First-principles data

ordered LiTa0.5Nb0.5O3 in R-3; RPBE (remark: doubtful: it includes the strain energy of another functional's geometry); energy of mixing from LiNbO3 and LiTaO3 in the R-3c structure -0.471 meV/atom